Simulation summary

Q: What does RPBE//rev-vdW-DF2 give for the decomposition of surface-bound CH<sub>2</sub>CH to surface-bound C<sub>2</sub>H<sub>2</sub> and hydrogen adatom on Ru(10-15) (remark: not checked against measurements)?
A: The reaction energy with each species adsorbed separately is -0.60 eV.